{"compound": "AlBN₂", "space_group": "P3m1, no. 156", "system": "P = 10 GPa", "method": "DFT-r2SCAN", "remark": "without LO-TO splitting", "maximum zone-center phonon frequency (no LO-TO splitting) [1/cm]": 1055}
{"compound": "InNb₆Mo", "space_group": "Pm3̄, no. 200", "method": "SOGGA11", "remark": "without LO-TO splitting", "maximum zone-center phonon frequency (no LO-TO splitting) [1/cm]": 232}
{"compound": "NbPt3", "space_group": "Pm-3m", "method": "DFT-r2SCAN", "remark": "without LO-TO splitting", "maximum zone-center phonon frequency (no LO-TO splitting) [1/cm]": 166}
{"compound": "Pb₅Si₂C", "space_group": "P3m1, no. 156", "method": "SevenNet-0 (machine-learned potential)", "remark": "without LO-TO splitting", "maximum zone-center phonon frequency (no LO-TO splitting) [1/cm]": 832}
{"compound": "SnCoMn₂", "space_group": "F4̄3m, no. 216", "system": "(111)-plane biaxial strain: -2%", "method": "DFT-PBEsol", "remark": "doubtful; without LO-TO splitting", "maximum zone-center phonon frequency (no LO-TO splitting) [1/cm]": 265}
{"compound": "Mg₂Cd₂SeTe₃", "space_group": "P3m1, no. 156", "method": "PET-OMat-S (machine-learned potential)", "remark": "without LO-TO splitting", "maximum zone-center phonon frequency (no LO-TO splitting) [1/cm]": 265}
{"compound": "Mo5Pt3", "space_group": "Cmmm", "method": "PET-MAD-S 1.6 (machine-learned potential)", "remark": "without LO-TO splitting", "maximum zone-center phonon frequency (no LO-TO splitting) [1/cm]": 226}
{"compound": "LiAuRb₂Se₂", "space_group": "C2/m, no. 12", "method": "DFT-r2SCAN", "remark": "without LO-TO splitting", "maximum zone-center phonon frequency (no LO-TO splitting) [1/cm]": 537}
{"compound": "PbGeTe₄", "space_group": "I422, no. 97", "system": "(001)-plane biaxial strain: -0.5%", "method": "DFT-PBEsol", "remark": "without LO-TO splitting", "maximum zone-center phonon frequency (no LO-TO splitting) [1/cm]": 163}
{"compound": "V₂Zr₂C₃Si", "space_group": "Imm2, no. 44", "method": "DFT-PBEsol", "remark": "without LO-TO splitting", "maximum zone-center phonon frequency (no LO-TO splitting) [1/cm]": 646}
{"compound": "Al₃YN₄", "space_group": "I4̄2m, no. 121", "method": "DFT-r2SCAN", "remark": "without LO-TO splitting", "maximum zone-center phonon frequency (no LO-TO splitting) [1/cm]": 694}
{"compound": "In₃Co₂Ni", "space_group": "P4/mmm, no. 123", "method": "HSE12s", "remark": "doubtful; without LO-TO splitting", "maximum zone-center phonon frequency (no LO-TO splitting) [1/cm]": 175}
{"compound": "NiHf₆Ge₂", "space_group": "P6̄2m, no. 189", "system": "uniaxial strain ε = +0.5% along [0001]", "method": "DFT-PBEsol", "remark": "without LO-TO splitting", "maximum zone-center phonon frequency (no LO-TO splitting) [1/cm]": 223}
{"compound": "BaSrBi2O2Te3", "space_group": "Cm", "method": "DFT-PBEsol", "remark": "without LO-TO splitting", "maximum zone-center phonon frequency (no LO-TO splitting) [1/cm]": 486}
{"compound": "Al₅GaSbAs₅", "space_group": "P3m1, no. 156", "system": "under biaxial strain of -4.5% in the (0001) plane, other dimensions fixed", "method": "SevenNet-0 (machine-learned potential)", "remark": "without LO-TO splitting", "maximum zone-center phonon frequency (no LO-TO splitting) [1/cm]": 378}
{"compound": "HfLi₂Cl₆", "space_group": "R3̄, no. 148", "method": "optB88-vdW", "remark": "without LO-TO splitting", "maximum zone-center phonon frequency (no LO-TO splitting) [1/cm]": 329}